DFT results

Calculations on CuGePS (R3m) with rMS-RPBEl (remark: doubtful: the gap is so narrow that the bands may be crossed or inverted) yield a computed smallest valence-to-conduction band gap at the same k-point of 0.068 eV.